{"formula": "Mg2TaN3", "sg": "C2/c", "case": "+0.75% uniaxial strain along [010]", "xc": "LDA", "hole mass (harmonic mean over directions) [m_e]": 0.598}
{"formula": "CdAgF3", "sg": "Pm-3m, No. 221", "xc": "MGGAC", "remark": "doubtful", "hole mass (harmonic mean over directions) [m_e]": 1.003}
{"formula": "C5H10N2O5", "sg": "C2/c, No. 15", "case": "at 1 GPa", "xc": "rVV10", "remark": "doubtful", "hole mass (harmonic mean over directions) [m_e]": 8.377}
{"formula": "SrAl2ZrO6", "sg": "R32", "xc": "r²SCAN+rVV10", "remark": "doubtful", "hole mass (harmonic mean over directions) [m_e]": 1.903}
{"formula": "AlGaNb2O8", "sg": "Cm", "case": "+1% uniaxial strain along [001]", "xc": "GLLB-SC", "remark": "doubtful", "hole mass (harmonic mean over directions) [m_e]": 2.880}
{"formula": "melilite-type CdBa2Ge2O7", "case": "on the lattice of Ba2CuGe2O7", "xc": "r²SCAN", "hole mass (harmonic mean over directions) [m_e]": 2.745}
{"formula": "RhSrO6Cl", "sg": "P312, No. 149", "xc": "GGA-PBEsol", "hole mass (harmonic mean over directions) [m_e]": 1.660}
{"formula": "PtSrH4", "sg": "Immm, No. 71", "case": "+3.38% shear strain between [001] and [100]", "xc": "GGA-PBEsol", "hole mass (harmonic mean over directions) [m_e]": 0.422, "energy relative to the unstrained cell [meV/atom]": 0.622, "shear stress [GPa]": 0.498}
{"formula": "C3H6CrN2O6", "sg": "P2_1/m, No. 11", "case": "-1.5% biaxial strain in the (001) plane", "xc": "rVV10", "remark": "doubtful: the cell isn't fully relaxed", "hole mass (harmonic mean over directions) [m_e]": 4.692, "energy relative to the unstrained cell [meV/atom]": 0.514, "mean in-plane stress, positive in tension [GPa]": -0.445}
{"formula": "Ge2AlTaO6", "sg": "R-3", "xc": "r²SCAN+rVV10", "hole mass (harmonic mean over directions) [m_e]": 0.585}
{"formula": "Sb4Se2S3", "sg": "C2/c", "xc": "r²SCAN+rVV10", "hole mass (harmonic mean over directions) [m_e]": 0.231, "median energy of the optical transitions [eV]": 3.471}
{"formula": "PbCd5S3Se3", "sg": "P3m1, No. 156", "case": "on the lattice of Cd5HgS3Se3", "xc": "GGA-PBEsol", "hole mass (harmonic mean over directions) [m_e]": 1.620}